compound & case & functional & remark & initial-state contribution to the O 1s binding energy shift from the average over O atoms in the defect-free film [eV] & O 1s binding energy shift without final-state effects, relative to the same atom in the absence of the defect [eV] \\
\hline
amorphous In-Ga oxide (In:Ga = 1:2) & O atom (bonded to 2 In and 1 Ga; to 1 In and 2 Ga without the defect; 1.91 Å from the defect) at an O vacancy (charge +2; the missing O was bonded to 2 In and 2 Ga; nearest metals In at 2.0 Å, Ga at 2.3 Å, Ga at 2.4 Å, In at 2.5 Å and In at 3.5 Å) & r²SCAN & not checked against measurements; a learned potential made the glass; without the cell's charged background, about 0.2 eV higher per unit of positive charge; with the core hole its sign may differ & -0.31 & 0.18 \\
amorphous gallium zinc oxide with an atomic Ga:Zn ratio of 2:1 & O atom (bonded to 2 Ga and 1 Zn; 3.03 Å from the defect) at interstitial H (charge -1; as H on metal; nearest metals Ga at 1.5 Å, Zn at 2.2 Å, Ga at 2.7 Å, Ga at 3.2 Å and Zn at 3.7 Å) & r²SCAN & not checked against measurements; a learned potential made the glass; usually not the lowest form at this charge; without the cell's charged background, about 0.2 eV higher per unit of positive charge; with the core hole its sign may differ & -0.19 & -0.07 \\
a-In–Ga–Zn–O with cation ratio In:Ga:Zn = 2:1:1 & O atom (bonded to 3 In and 1 Zn; to 4 In without the defect; 2.43 Å from the defect) at an O vacancy holding two H (charge 0; as two H on metals; the missing O was bonded to 3 In; nearest metals In at 1.9 Å, In at 2.1 Å, In at 2.3 Å, In at 3.1 Å and Ga at 3.4 Å) & r²SCAN & not checked against measurements; a learned potential made the glass; with the core hole its sign may differ & -0.16 & -0.46 \\
amorphous In-Ga-Zn oxide (In:Ga:Zn = 2:3:1) & O atom (bonded to 2 In and 1 Ga; 3.38 Å from the defect) at an O vacancy (charge +2; the missing O was bonded to 1 In, 1 Ga and 1 Zn; nearest metals Zn at 2.3 Å, In at 2.4 Å, Ga at 2.6 Å, In at 3.0 Å and In at 3.2 Å) & r²SCAN & not checked against measurements; a learned potential made the glass; includes a lasting rearrangement of the glass; without the cell's charged background, about 0.2 eV higher per unit of positive charge; with the core hole its sign may differ & 0.02 & -0.02 \\
a-In–Ga–Zn–O with cation ratio In:Ga:Zn = 1:4:1 & O atom (bonded to 3 Ga and 1 Zn; 3.71 Å from the defect) at an O vacancy holding one H (charge -1; as H on metal; the missing O was bonded to 1 In, 1 Ga and 2 Zn; nearest metals Zn at 1.9 Å, Zn at 2.0 Å, Ga at 2.2 Å, In at 2.2 Å and Ga at 3.4 Å) & r²SCAN & not checked against measurements; a learned potential made the glass; metals trap two of the electrons, and in HSE06 such forms are almost never as stable as charge +1; includes a lasting rearrangement of the glass; without the cell's charged background, about 0.2 eV higher per unit of positive charge; with the core hole its sign may differ & 0.49 & 0.16 \\
amorphous In-Ga-Zn oxide (In:Ga:Zn = 3:2:1) & O atom (bonded to 1 In, 1 Ga and 1 Zn; 2.87 Å from the defect) at interstitial H (charge -1; as H on metal; nearest metals Zn at 1.7 Å, In at 1.8 Å, In at 2.6 Å, In at 3.3 Å and Ga at 3.7 Å) & r²SCAN & not checked against measurements; a learned potential made the glass; usually not the lowest form at this charge; without the cell's charged background, about 0.2 eV higher per unit of positive charge; with the core hole its sign may differ & -0.43 & 0.02 \\
a-In–Ga–Zn–O with cation ratio In:Ga:Zn = 4:1:1 & O atom (bonded to 2 In, 1 Ga and 1 Zn; 3.03 Å from the defect) at interstitial H (charge +1; as a hydroxyl; nearest metals Zn at 2.4 Å, Zn at 2.5 Å, In at 2.6 Å, Ga at 2.6 Å and Ga at 2.8 Å) & r²SCAN & not checked against measurements; a learned potential made the glass; without the cell's charged background, about 0.2 eV higher per unit of positive charge; with the core hole its sign may differ & 0.31 & 0.13 \\
amorphous indium zinc oxide with an atomic In:Zn ratio of 5:1 & O atom (bonded to 4 In; 3.07 Å from the defect) at an O vacancy (charge +2; the missing O was bonded to 4 In; nearest metals In at 2.2 Å, In at 2.2 Å, In at 2.4 Å, In at 2.4 Å and In at 3.0 Å) & r²SCAN & not checked against measurements; a learned potential made the glass; without the cell's charged background, about 0.2 eV higher per unit of positive charge; with the core hole its sign may differ & -0.23 & -0.02 \\
amorphous In-Ga-Zn oxide (In:Ga:Zn = 2:1:3) & O atom (of a hydroxyl; neighbours Zn at 2.07 Å (which has 4 O), In at 2.18 Å (6 O), In at 2.38 Å (5 O); H at 0.972 Å; 0.97 Å from the defect) at interstitial H (charge -1; as a hydroxyl; nearest metals Zn at 2.5 Å, In at 2.5 Å, Zn at 2.5 Å, Zn at 2.6 Å and In at 2.7 Å) & r²SCAN & not checked against measurements; a learned potential made the glass; it may ionize in a larger cell; metals trap two of the electrons, and in HSE06 such forms are almost never as stable as charge +1; without the cell's charged background, about 0.2 eV higher per unit of positive charge; with the core hole its sign may differ & 0.97 & 1.49 \\
amorphous gallium zinc oxide with an atomic Ga:Zn ratio of 1:1 & O atom (bonded to 2 Ga and 1 Zn; 3.55 Å from the defect) at an O vacancy holding one H (charge -1; as H on metal; the missing O was bonded to 2 Ga and 1 Zn; nearest metals Ga at 1.9 Å, Zn at 2.1 Å, Ga at 2.6 Å, Zn at 3.0 Å and Zn at 3.1 Å) & r²SCAN & not checked against measurements; a learned potential made the glass; metals trap two of the electrons; without the cell's charged background, about 0.2 eV higher per unit of positive charge; with the core hole its sign may differ & -0.44 & -0.45 \\
non-crystalline InGaZnO4 & O atom (bonded to 1 In and 2 Zn; to 1 In and 3 Zn without the defect; 2.93 Å from the defect) at an O vacancy with one H 2.2 Å away (charge -1; as H on metal; the missing O was bonded to 1 Ga and 2 Zn; the metals nearest to the vacant site are Zn at 1.6 Å, Ga at 1.7 Å, Zn at 1.7 Å, Zn at 2.7 Å and Zn at 3.3 Å) & r²SCAN & not checked against measurements; a learned potential made the glass; it may ionize in a larger cell; metals trap two of the electrons, and in HSE06 such forms are almost never as stable as charge +1; without the cell's charged background, about 0.2 eV higher per unit of positive charge; with the core hole its sign may differ & -0.27 & -0.48 \\
amorphous gallium zinc oxide with an atomic Ga:Zn ratio of 5:1 & O atom (bonded to 2 Ga and 2 Zn; to 2 Ga and 1 Zn without the defect; 3.51 Å from the defect) at an O vacancy holding one H (charge +1; as H on metal; the missing O was bonded to 3 Ga; nearest metals Ga at 1.8 Å, Ga at 1.8 Å, Ga at 2.0 Å, Zn at 2.9 Å and Ga at 3.0 Å) & r²SCAN & not checked against measurements; a learned potential made the glass; without the cell's charged background, about 0.2 eV higher per unit of positive charge; with the core hole its sign may differ & -0.67 & -0.04 \\
amorphous gallium zinc oxide with an atomic Ga:Zn ratio of 1:2 & O atom (bonded to 1 Ga and 3 Zn; 2.78 Å from the defect) at an O vacancy with one H 3.8 Å away (charge -1; as H on metal; the missing O was bonded to 2 Ga and 1 Zn; the metals nearest to the vacant site are Zn at 1.7 Å, Ga at 1.8 Å, Zn at 2.1 Å, Zn at 2.4 Å and Zn at 2.8 Å) & r²SCAN & not checked against measurements; a learned potential made the glass; metals trap two of the electrons, and in HSE06 such forms are almost never as stable as charge +1; without the cell's charged background, about 0.2 eV higher per unit of positive charge; with the core hole its sign may differ & -0.20 & 0.12 \\
a-In–Ga–Zn–O with cation ratio In:Ga:Zn = 3:1:2 & O atom (bonded to 3 In; 3.22 Å from the defect) at interstitial H (charge -1; as H on metal; nearest metals Zn at 1.7 Å, In at 1.8 Å, In at 2.8 Å, In at 2.8 Å and Ga at 3.4 Å) & r²SCAN & not checked against measurements; a learned potential made the glass; usually not the lowest form at this charge; without the cell's charged background, about 0.2 eV higher per unit of positive charge; with the core hole its sign may differ & -0.64 & 0.07 \\
amorphous In-Ga oxide (In:Ga = 1:1) & O atom (bonded to 2 In and 1 Ga; 3.72 Å from the defect) at interstitial H (charge -1; as a hydroxyl; nearest metals Ga at 2.3 Å, Ga at 2.6 Å, In at 2.6 Å, In at 2.9 Å and Ga at 3.1 Å) & r²SCAN & not checked against measurements; a learned potential made the glass; metals trap two of the electrons, and in HSE06 such forms are almost never as stable as charge +1; includes a lasting rearrangement of the glass; without the cell's charged background, about 0.2 eV higher per unit of positive charge; with the core hole its sign may differ & -0.02 & 0.01 \\
amorphous indium gallium oxide with an atomic In:Ga ratio of 2:1 & O atom (bonded to 3 In; 3.00 Å from the defect) at interstitial H (charge +1; as a hydroxyl; nearest metals In at 2.6 Å, Ga at 2.6 Å, In at 2.7 Å, In at 2.8 Å and In at 3.5 Å) & r²SCAN & not checked against measurements; a learned potential made the glass; without the cell's charged background, about 0.2 eV higher per unit of positive charge; with the core hole its sign may differ & -0.32 & -0.05 \\
non-crystalline In2O3 & O atom (of a hydroxyl; neighbours In at 2.17 Å (which has 4 O), In at 2.19 Å (6 O); H at 0.975 Å; 0.97 Å from the defect) at interstitial H (charge -1; as a hydroxyl; nearest metals In at 2.5 Å, In at 2.6 Å, In at 2.7 Å, In at 2.9 Å and In at 3.0 Å) & r²SCAN & not checked against measurements; a learned potential made the glass; it may ionize in a larger cell; metals trap two of the electrons, and in HSE06 such forms are almost never as stable as charge +1; without the cell's charged background, about 0.2 eV higher per unit of positive charge; with the core hole its sign may differ & 0.70 & 1.47 \\
a-In–Ga–Zn–O with cation ratio In:Ga:Zn = 1:1:2 & O atom (bonded to 2 In and 1 Zn; 3.68 Å from the defect) at an O vacancy (charge +2; the missing O was bonded to 2 In and 2 Zn; nearest metals Zn at 2.3 Å, In at 2.3 Å, In at 2.4 Å, Zn at 2.9 Å and Zn at 3.2 Å) & r²SCAN & not checked against measurements; a learned potential made the glass; includes a lasting rearrangement of the glass; without the cell's charged background, about 0.2 eV higher per unit of positive charge; with the core hole its sign may differ & -0.34 & 0.25 \\
amorphous indium zinc oxide with an atomic In:Zn ratio of 1:2 & O atom (bonded to 2 In and 1 Zn; to 2 In and 2 Zn without the defect; 2.74 Å from the defect) at an O vacancy with one H 2.6 Å away (charge -1; as H on metal; the missing O was bonded to 2 In and 1 Zn; the metals nearest to the vacant site are Zn at 1.7 Å, In at 1.7 Å, In at 1.9 Å, In at 3.2 Å and Zn at 3.7 Å) & r²SCAN & not checked against measurements; a learned potential made the glass; metals trap two of the electrons, and in HSE06 such forms are almost never as stable as charge +1; without the cell's charged background, about 0.2 eV higher per unit of positive charge; with the core hole its sign may differ & -0.20 & -0.31 \\
a-In–Ga–Zn–O with cation ratio In:Ga:Zn = 5:1:3 & O atom (bonded to 4 In and 1 Zn; 3.08 Å from the defect) at an O vacancy holding one H (charge +1; as H on metal; the missing O was bonded to 2 In and 2 Zn; nearest metals In at 1.9 Å, Zn at 2.0 Å, Zn at 2.4 Å, In at 2.6 Å and Ga at 3.5 Å) & r²SCAN & not checked against measurements; a learned potential made the glass; without the cell's charged background, about 0.2 eV higher per unit of positive charge; with the core hole its sign may differ & 0.37 & 0.01 \\
a-In–Ga–Zn–O with cation ratio In:Ga:Zn = 10:1:1 & O atom (of a hydroxyl; neighbours Zn at 2.00 Å (which has 5 O), In at 2.24 Å (6 O), In at 2.32 Å (6 O); H at 0.990 Å; 0.99 Å from the defect) at interstitial H (charge +1; as a hydroxyl; nearest metals Zn at 2.5 Å, In at 2.8 Å, In at 2.9 Å, In at 3.0 Å and In at 3.0 Å) & r²SCAN & not checked against measurements; a learned potential made the glass; the structure isn't a minimum in HSE06; includes a lasting rearrangement of the glass; without the cell's charged background, about 0.2 eV higher per unit of positive charge; with the core hole its sign may differ & 0.66 & 1.06 \\
non-crystalline Ga2O3 & O atom (bonded to 2 Ga; 2.70 Å from the defect) at an O vacancy (charge 0; the missing O was bonded to 3 Ga; nearest metals Ga at 1.6 Å, Ga at 1.6 Å, Ga at 2.7 Å, Ga at 3.1 Å and Ga at 3.6 Å) & r²SCAN & not checked against measurements; a learned potential made the glass; with the core hole its sign may differ & -1.12 & -0.36 \\
amorphous indium gallium oxide with an atomic In:Ga ratio of 1:5 & O atom (bonded to 3 Ga; 2.74 Å from the defect) at an O vacancy (charge +2; the missing O was bonded to 3 Ga; nearest metals Ga at 2.2 Å, Ga at 2.6 Å, Ga at 2.9 Å, Ga at 3.1 Å and Ga at 3.1 Å) & r²SCAN & not checked against measurements; a learned potential made the glass; without the cell's charged background, about 0.2 eV higher per unit of positive charge; with the core hole its sign may differ & 0.98 & 0.39 \\
amorphous In-Ga-Zn oxide (In:Ga:Zn = 1:3:2) & O atom (bonded to 2 Ga and 1 Zn; 3.21 Å from the defect) at an O vacancy holding one H (charge -1; as H on metal; the missing O was bonded to 2 Ga and 1 Zn; nearest metals Ga at 1.5 Å, Ga at 1.7 Å, Zn at 2.3 Å, Ga at 3.2 Å and Ga at 3.3 Å) & r²SCAN & not checked against measurements; a learned potential made the glass; metals trap two of the electrons, and in HSE06 such forms are almost never as stable as charge +1; without the cell's charged background, about 0.2 eV higher per unit of positive charge; with the core hole its sign may differ & -0.08 & -0.15 \\
amorphous In-Zn oxide (In:Zn = 2:1) & O atom (bonded to 3 In and 1 Zn; 3.86 Å from the defect) at an O vacancy holding two H (charge 0; as two H on metals; the missing O was bonded to 4 In; nearest metals In at 1.7 Å, In at 2.4 Å, In at 2.4 Å, In at 2.8 Å and Zn at 3.7 Å) & r²SCAN & not checked against measurements; a learned potential made the glass; includes a lasting rearrangement of the glass; with the core hole its sign may differ & 0.47 & -0.03 \\
amorphous indium zinc oxide with an atomic In:Zn ratio of 1:1 & O atom (bonded to 2 In and 1 Zn; 2.79 Å from the defect) at an O vacancy holding two H (charge 0; as two H on metals; the missing O was bonded to 3 In; nearest metals In at 1.9 Å, In at 2.3 Å, In at 2.4 Å, Zn at 3.2 Å and Zn at 3.3 Å) & r²SCAN & not checked against measurements; a learned potential made the glass; includes a lasting rearrangement of the glass; with the core hole its sign may differ & -0.44 & -0.25 \\
a-In–Ga–Zn–O with cation ratio In:Ga:Zn = 3:1:1 & O atom (bonded to 3 In and 1 Zn; 3.77 Å from the defect) at interstitial H (charge -1; as H on metal; nearest metals Zn at 1.6 Å, In at 1.9 Å, In at 3.0 Å, In at 3.4 Å and In at 3.5 Å) & r²SCAN & not checked against measurements; a learned potential made the glass; usually not the lowest form at this charge; without the cell's charged background, about 0.2 eV higher per unit of positive charge; with the core hole its sign may differ & 0.24 & 0.02 \\
a-In–Ga–Zn–O with cation ratio In:Ga:Zn = 1:1:4 & O atom (bonded to 1 Ga and 3 Zn; 3.65 Å from the defect) at interstitial H (charge +1; as a hydroxyl; nearest metals Zn at 2.3 Å, Ga at 2.4 Å, Zn at 2.5 Å, Ga at 2.6 Å and Zn at 3.1 Å) & r²SCAN & not checked against measurements; a learned potential made the glass; includes a lasting rearrangement of the glass; without the cell's charged background, about 0.2 eV higher per unit of positive charge; with the core hole its sign may differ & 0.27 & 0.05 \\
amorphous indium zinc oxide with an atomic In:Zn ratio of 1:5 & O atom (bonded to 2 In and 2 Zn; 3.06 Å from the defect) at an O vacancy (charge 0; the missing O was bonded to 2 In and 2 Zn; nearest metals In at 1.2 Å, Zn at 2.0 Å, In at 2.5 Å, Zn at 2.7 Å and Zn at 3.6 Å) & r²SCAN & not checked against measurements; a learned potential made the glass; with the core hole its sign may differ & 0.53 & -0.12 \\
a-In–Ga–Zn–O with cation ratio In:Ga:Zn = 2:1:2 & O atom (bonded to 2 In and 1 Ga; 3.39 Å from the defect) at interstitial H (charge -1; as a hydroxyl; nearest metals In at 2.6 Å, In at 2.6 Å, Zn at 2.8 Å, In at 2.9 Å and Zn at 3.1 Å) & r²SCAN & not checked against measurements; a learned potential made the glass; it may ionize in a larger cell; metals trap two of the electrons, and in HSE06 such forms are almost never as stable as charge +1; without the cell's charged background, about 0.2 eV higher per unit of positive charge; with the core hole its sign may differ & -0.46 & -0.30 \\
amorphous gallium zinc oxide with an atomic Ga:Zn ratio of 1:5 & O atom (bonded to 4 Zn; 3.08 Å from the defect) at an O vacancy holding one H (charge -1; as H on metal; the missing O was bonded to 1 Ga and 3 Zn; nearest metals Zn at 1.6 Å, Zn at 2.2 Å, Zn at 2.2 Å, Ga at 2.3 Å and Zn at 3.3 Å) & r²SCAN & not checked against measurements; a learned potential made the glass; it may ionize in a larger cell; metals trap two of the electrons, and in HSE06 such forms are almost never as stable as charge +1; without the cell's charged background, about 0.2 eV higher per unit of positive charge; with the core hole its sign may differ & 0.47 & 0.15 \\